First-principles data

Task: estimate the DFT-HSE06 result for Ag substituting for W (14-fold site) in W (Pm-3n) (12.5% Ag).
Answer: electronic DOS in a window of about ±0.4 eV centered on the Fermi energy 0.489 states/eV per atom

Task: estimate the DFT-PBEsol result for Nb2Zr4Hf2CN7 (C2/m, no. 12) (near configuration) (remark: doubtful).
Answer: E_int of the pair (< 0 for attraction) 0.062 eV

Q: What does MS-B86bl give for the (100) surface of Au2Cu8Ge (C2/m) (12.6 Å film)?
A: The vacuum work function is 4.73 eV.

Q: What does DFT-r2SCAN give for Ni substituting for Cu in AgCu4Bi (F-43m) (1 in 16)?
A: The cell parameter a is 7.107 Å, the average distance from the dopant site to its 6 nearest neighbors is 2.526 Å and the change in average atomic volume is -0.519 %.